substitutional Au at the Σ5(310)[001] symmetric tilt grain boundary in fcc Cu, one Au per 0.20 nm² of grain boundary, 0 K tensile test along the boundary normal without Poisson contraction, 40-site bicrystal, smallest width 3.6 Å, boundary separation 12 Å, strain referenced to the pristine bicrystal length, tensile positive by r²SCAN → axial stress at an applied strain of 0% -1.3 GPa, axial stress at an applied strain of 3% 4.1 GPa, axial stress at an applied strain of 6% 8.4 GPa, axial stress at an applied strain of 9% 11.8 GPa, axial stress at an applied strain of 12% 13.9 GPa, axial stress at an applied strain of 15% 15.7 GPa